Computed values

Compound & Space group & Case & Functional & Remark & Result \\
\hline
fcc Cu Σ17(410)[001] STGB with a solute N atom & - & lowest-energy interstitial site, one solute atom per 0.79 nm² & r²SCAN & this method missed its lab check & segregation energy from an interstitial site in bulk Cu (negative if bound) -1.07 eV \\
the reaction Ni(iPr-dad)2* → Ni(CH3CH(CH3)NCHCHNC(CH3)CH3)(iPr-dad)* + H* on Ni/Si-terminated NiSi(111) precovered with 3.9 Cl per nm² & - & 1.54 nm² cell, iPr-dad: 1,4-diisopropyl-1,4-diazabutadiene & rev-vdW-DF2 & this method missed its lab check on clean surfaces' barriers; the layer rearranges into a higher form than its reference, and a lower one may exist; the search may have missed a lower arrangement of the layer; it binds differently on the clean surface & energy of the transition state less that on the clean surface, both relative to the gas 0.54 eV \\
Q³ α-cristobalite SiO$_2$(101) surface (4.9 SiOH nm⁻²) & - & loss peak (mostly the O-H stretch of weakly hydrogen-bonded OH bonded to Si; the lower in wavenumber of 2 such) in the infrared difference spectrum (after less before, reacting groups only, field normal to the surface, 20 cm-1 line width) of the step O-H* + HfBr4 → O-HfBr3* + HBr, lateral cell size 1.6 nm² & r2SCAN+rVV10 & such values missed their lab check in r2SCAN+rVV10; the product may have lower forms & harmonic wavenumber 3696 cm-1 \\
bare W(110) surface & - & ordered monolayer of the thiol C11H25NS (R-SH → RS* + ½ H2, R = 11-aminoundecyl), 1-molecule cell, 3.54 molecules/nm² & BEEF-vdW on rev-vdW-DF2 geometries & this kind of calculation missed its lab check; such changes were mostly too negative & change in work function on coating -2.42 eV \\
reaction Co(tmeda)Cl2* → Co(tmeda)Cl* + Cl* on Co/Si-terminated CoSi(100) precovered with 5.1 CH3 per nm² & - & 1.56 nm² cell, tmeda: tetramethylethylenediamine & harmonic transition-state theory on RPBE//rev-vdW-DF2 & the barrier may be too high, as the path starts above the reactants' lowest state; may be too fast, as any rise to the separated fragments isn't counted; the reactant is unbound in this method, so this means little & log10 of the forward rate constant in s⁻¹ (200 °C) 0.3; log10 of the forward rate constant in s⁻¹ (300 °C) 2.3; log10 of the forward rate constant in s⁻¹ (400 °C) 3.8 \\
an O vacancy with 2 N in place of 2 O beside it near the interface of Al2O3 on cation-terminated In0.5Ga0.5As(001) & - & 0.1 Å into the In0.5Ga0.5As from interface 1, the upper cation-terminated (001) face of In0.5Ga0.5As against Al2O3 & HSE & one site in one model; shallow levels aren't counted & stable charge across the gap of In0.5Ga0.5As 0.00 e \\
β-Si$_3$N$_4$(0001) termination carrying 6.0 NH$_2$ + 6.0 NH per nm² & - & surface N atom (bonded to H and Si, and to Si of the adsorbate; donating an H bond to N; level with the adsorbate-free surface's top heavy atom) beside the adsorbed product of the step N-Si(SiCl3)Cl2* + H → N-Si(SiCl3)Cl* + HCl (earlier: Si2Cl6 binds at N-H and loses Cl as HCl; SiCl3 = trichlorosilyl), adsorption density 0.67 nm⁻² & r2SCAN+rVV10 & the product may have lower forms & bond length N-H 1.04 Å; bond length N-Si 1.75 Å; bond length N-Si (to the adsorbate) 1.69 Å; hydrogen-bond length from H to its acceptor (donated to N) 1.85 Å \\
Zr segregated to the coincidence interface between Cu(111) and Al-terminated wurtzite AlN(0001) & - & substitutional at the Cu site under greatest compression, 0.72 nm² per solute, 13:9 supercell matching, rotation 13.9°, in-plane strain in AlN of -2.2% and -2.2% & r²SCAN & not checked against measurements; an idealized interface, with no sites tried inside the AlN & segregation energy from a substitutional site in bulk Cu (negative if bound) 0.06 eV \\
H in place of one Ni atom 5.2 Å below the ferromagnetic Ni(100) surface & - & H sits at the side of the vacancy, whose formation is included & BEEF-vdW on rescaled rev-vdW-DF2 geometries & the same calculation in rev-vdW-DF2 missed its lab check on pure metals & substitution energy (H taken from gaseous ½ H2, Ni returned to ferromagnetic solid Ni) 1.48 eV \\
ordered Mg$_{0.125}$Zn$_{0.875}$Se & No. 216 & Hf$_{\mathrm{Zn}}$ center, ordered alloy, Wyckoff position 4b, coordinated by 4 Se at an average distance of 2.47 Å & DD-RSH-CAM & - & distance from the Hf atom to its nearest neighbour, Se (charge +2) 2.52 Å; displacement of the Hf atom from the lattice site (charge +2) 0.03 Å; distance from the Hf atom to its nearest neighbour, Se (charge +1) 2.58 Å; displacement of the Hf atom from the lattice site (charge +1) 0.01 Å; distance from the Hf atom to its nearest neighbour, Se (charge 0) 2.60 Å; displacement of the Hf atom from the lattice site (charge 0) 0.01 Å \\
*CO$_2$ → *CO + *O over Ir(100) & - & - & RPBE//rev-vdW-DF2 & the reactant is unbound in this method, so this means little; the top lies below the separated reactants or products & activation barrier from the adsorbed reactant -0.03 eV \\
ordered Hf$_{0.5}$Zr$_{0.5}$O$_2$ & No. 7 & Y$_{\mathrm{Zr}}$–V$_{\mathrm{O}}$ center, polar orthorhombic phase, Hf and Zr in alternate (001) planes, charge +2, spin 1/2, on the O site with 1 Hf and 2 Zr at a mean 2.11 Å, about C1 symmetry, nucleus: Hf with 7 O at 2.07 to 2.24 Å, 2.11 Å from the atom with the most spin & PBEsol on HSE06 geometries & the isotropic part lacks core polarization & isotropic ¹⁷⁷Hf hyperfine coupling a -12.9 MHz; axial ¹⁷⁷Hf hyperfine coupling b (A∥ = a + 2b) -0.23 MHz \\
silicon on the carbon site near the interface of nitrided SiO$_2$ on 4H-SiC(11$\bar{2}$0) & - & on the 4H-SiC side, 5.3 Å from interface 2, site with 4 Si nearest neighbors & HSE & one site in one model; shallow levels aren't counted & stable charge with the Fermi level at the VBM of 4H-SiC 1 e; stable charge with the Fermi level at the CBM of 4H-SiC 0.00 e \\
dangling bond of Ge3≡Ge• type near the Ge(001)/Al$_2$O$_3$ interface & - & 0.7 Å into the Ge from interface 1, the upper (001) face of Ge against Al2O3, total charge 0, reaction: among the atoms of Ge• + HCl, a step that breaks Ge-Ge, O-H and O-Al and forms Ge-H and Ge-Cl & LC-ωPBE & one path at one site in one model; a more direct path may be much lower; not checked against measurements & reverse barrier 0.70 eV \\
a free-standing (001) film of 6 cation layers cut from monoclinic (P21/c) ZrO2 & - & 2×1 cell, bare, doped with 1 La for Zr and 1 F for O per 54 Å² cell, dopants in the second cation layer & r2SCAN+rVV10 & not checked against measurements & shortest distance from La to F 2.34 Å; mean change in the bond vectors far from the dopants 0.03 Å \\
Ruddlesden-Popper Sr4Ti3O10 with 1 La for Sr and 1 Na for Sr in 2 formula units & - & lowest arrangement found, stress-free, space group P1, the ideal Ruddlesden-Popper cell's axes a ≤ b & PBEsol on r2SCAN+rVV10 geometries & not checked against measurements; the Ruddlesden-Popper cell can't hold tilts that may lower it & mean Born effective charge of O along a -3.07 e; mean Born effective charge of O along b -3.06 e; mean Born effective charge of O along c -2.78 e \\
Ta(110) with 0.8 Cl per nm² on its terrace & - & etch step *TaCl + *Cl → TaCl2(g) (the Ta is an adatom, and takes Cl from the terrace), 1.23 nm² cell & RPBE//r2SCAN+rVV10 & not checked against measurements; a higher saddle may lie on the way; the product is barely a minimum & reverse barrier (from the adsorbed products) 0.09 eV \\
hexagonal La$_2$O$_3$ & No. 164 & N$_{\mathrm{O}}$–Y$_{\mathrm{La}}$ center, charge 0, spin 1/2, on the O site with 6 La at a mean 2.73 Å, about Cs symmetry, nucleus: La with 6 O at 2.35 to 2.73 Å and 1 N at 2.87 Å, 2.87 Å from the atom with the most spin & PBEsol on HSE06 geometries & - & net spin on the atom (in its Voronoi cell) -0.001 electrons \\
amorphous In-Zn oxide (In:Zn = 1:3) & - & In atom (bonded to 5 O; 3.82 Å from the defect) at an O vacancy (charge +2; the missing O was bonded to 3 In and 1 Zn; nearest metals In at 2.0 Å, Zn at 2.3 Å, In at 2.4 Å, In at 2.7 Å and In at 3.5 Å) & r²SCAN & not checked against measurements; a learned potential made the glass; includes a lasting rearrangement of the glass; without the cell's charged background, about 0.2 eV higher per unit of positive charge; with the core hole its sign may differ & initial-state In 1s binding-energy shift (relative to its element's mean in the defect-free film) 0.14 eV; initial-state In 1s binding-energy shift (relative to the same atom without the defect) 0.28 eV \\
plasma-free ALD of Rh onto Rh(211) from (η5-MeC5H4)Rh(η4-1,3-C6H8) and O$_2$, dosed in that order & - & doses: 10 Pa for 2 s then 100 Pa for 10 s, with 5 s purges, chd: 1,3-cyclohexadiene & a mean-field microkinetic model on r2SCAN+rVV10//rev-vdW-DF2 (worse than guessing on published processes) & this model missed its lab check; every site acts as a step edge in the model; the precursor already loosens a ligand as it lands; the model has no sink for the precursor's carbon, so any that stays limits growth; no sign that the precursor is stable; crowding rests on a rough rule; saturation is unsure, as dense layers rebuild the surface; the slab's lower magnetic state isn't used & highest temperature of the ALD window (scanned from 50 to 400 °C) 400 °C \\
amorphous In-Zn oxide (In:Zn = 1:5) & - & O atom (neighbours Zn at 1.91 Å (which has 3 O), Zn at 1.98 Å (4 O), Zn at 2.05 Å (4 O), In at 2.27 Å (5 O); 1.65 Å from the defect) at an O vacancy (charge +2; the missing O was bonded to 4 Zn; nearest metals Zn at 1.9 Å, Zn at 2.2 Å, Zn at 2.5 Å, Zn at 2.5 Å and Zn at 3.3 Å), 1 eV broadening, energy scale calibrated to ZnO's measured peak & r2SCAN with half a core hole & such values missed their lab check; a learned potential made the glass & onset of the O K-edge absorption (where the cross-section reaches 0.25 Mb) 531.76 eV; centroid of the O K-edge absorption (over 528 to 548 eV) 538.72 eV; peak energy of the O K-edge absorption (1st of 4 peaks) 533.9 eV; peak energy of the O K-edge absorption (2nd of 4 peaks) 538.4 eV; peak energy of the O K-edge absorption (3rd of 4 peaks) 543.4 eV; peak energy of the O K-edge absorption (4th of 4 peaks) 546.2 eV \\
AlN & - & Sc$_{\mathrm{Al}}$–V$_{\mathrm{Al}}$ center, lowest-energy configuration for each charge state & DD-r2SCAN & not checked against measurements & transition level above valence band (-1/-2) 3.00 eV; pressure coefficient of the transition level's height above the valence band (-1/-2) 6 meV/GPa; pressure coefficient of the transition level's depth below the conduction band (-1/-2) 38 meV/GPa \\
the gas-phase oxidative addition Ru(chd)(CO)2 + HF → RuH(chd)F(CO)2 & - & chd: 1,3-cyclohexadiene & transition-state theory with Eckart tunneling on ωB97M-V//ωB97X-D3(BJ) & this method missed its lab check on rates; may be far slower at low pressure & log10 of the reaction probability per collision (100 °C, high-pressure limit) -14.8; log10 of the reaction probability per collision (200 °C, high-pressure limit) -12.6; log10 of the reaction probability per collision (300 °C, high-pressure limit) -11.1; log10 of the reaction probability per collision (400 °C, high-pressure limit) -10.0 \\
amorphous In-Ga-Zn oxide (In:Ga:Zn = 1:4:1) & - & O atom (bonded to 3 In; 3.99 Å from the defect) at an O vacancy holding two H (charge +2; as one H on metal and a hydroxyl; the missing O was bonded to 2 Ga and 1 Zn; nearest metals Ga at 1.8 Å, Ga at 1.9 Å, Zn at 2.6 Å, Ga at 2.9 Å and Ga at 3.7 Å) & HSE06 on r2SCAN geometries & such values missed their lab check; a learned potential made the glass & quadrupole coupling C_Q of ¹⁷O 4.99 MHz \\